Computed values

## crystalline W3ZrN4 on HfO2, interfacial oxygen 7 nm⁻²
r2SCAN meta-GGA results
remark: a learned potential made the glass
vacuum work function of the separated metal slab: 5.495 eV

## Fm-3m HfO2(110) on Pm-3m Ca3BiN(110)
r2SCAN+rVV10 results
work of separation: 1.18 J/m^2
shortest interatomic distance across the interface: 2.25 Å
interfacial dipole energy: 0.43 eV